Calculated properties

According to DFT (PBEsol), the (100) face of NbTaAsP in Imm2, #44 (thickness t = 6.7 Å) has a mean distance to the nearest neighbour of 2.471 Å, a distance between the film's outermost nuclei of 5.345 Å and a shortest distance between two atoms of 2.366 Å.

According to DFT (PBE), the (10-10) face of Hf3CN2 in P-3m1, #164 (thickness t = 8.4 Å) has a mean distance to the nearest neighbour of 2.138 Å, a distance between the film's outermost nuclei of 7.084 Å and a shortest distance between two atoms of 2.019 Å.

According to DFT (PBE), the (11-20) face of AlBAsSb in R3m, #160 (thickness t = 5.8 Å) has a mean distance to the nearest neighbour of 2.195 Å, a distance between the film's outermost nuclei of 4.813 Å and a shortest distance between two atoms of 1.751 Å.

At the PBE+D3(BJ) level, a sheet of CuGaI4 in C2/m (3 layers) shows a mean distance to the nearest neighbour of 2.772 Å, a height between the outermost atoms of 16.82 Å and a mean spacing of the layers of 6.657 Å.